- β-trisilicon tetranitride (P63/m, hexagonal), defect pair of a N vacancy and substitutional C on the Si site, charge +3, Cs symmetry, local vibrational mode: the 2nd highest of 2: DFT-r2SCAN harm. freq. 1225 cm-1, ω_harm (¹²C → ¹³C at the defect's C) 1197 cm-1
- otherwise H-covered 4H-SiC(000-1) with bilayer steps, band of the bend of CH bonded to three Si (2 modes per cell) at the reacting site after the step SiH4(g) → SiH3* + H* (at an atom of a step's edge and the lower terrace's nearest (bare Si and bare C); with very narrow terraces), 2.6 nm² cell: DFT-PBEsol (remark: the product may have lower forms) intensity-weighted band centre (harmonic) 920 cm-1